An O atom (bonded to 2 In, 1 Ga and 1 Zn at 1.92 to 2.44 Å) in InGaZnO4 in a low-density amorphous state at 4.75 g/cm³ (defect-free, quenched sample 5) was studied in r2SCAN with semicore states (remark: such values missed their lab check; a learned potential made the glass), where its oxygen-17 quadrupolar coupling C_Q equals -2.45 MHz.